First-principles data

formula, case, method, remark, result
chlorine-passivated silicon (110) surface, "reaction AsH3(g) + Cl* → AsH2* + HCl(g) (exchange with a surface group; the two bonds swap partners) at a surface Si atom, computational cell spanning 1.25 nm^2", RPBE//r2SCAN+rVV10, not checked against measurements; includes the strain of a crowded layer, activation barrier (from the adsorbed state) 4.01 eV; transition-state energy (relative to the separated reactants) 4.13 eV
α-cristobalite SiO2(101) terminated by 4.9 non-geminal single silanol groups per nm², "reaction O-Zr(C5H5)(NMe2)2* + H2O + H2O → O-Zr(C5H5)(NMe2)(OH)* + HNMe2 + H2O (co-reactant's ligand exchange; following O-H* + ZrCp(NMe2)3 → O-Zr(C5H5)(NMe2)2* + HNMe2; the grafted Zr is bonded to one O of the surface), 1.63 nm² simulation cell", rev-vdW-DF2//r2SCAN+rVV10, r2SCAN+rVV10 missed its lab check on barriers; a higher saddle may lie on the way, "activation barrier (from the adsorbed state) 0.73 eV; transition-state energy (relative to the separated reactants) -0.54 eV; reverse barrier (from the adsorbed products) 0.79 eV; overall barrier (largest rise from any state to a later one, desorption included) 0.85 eV"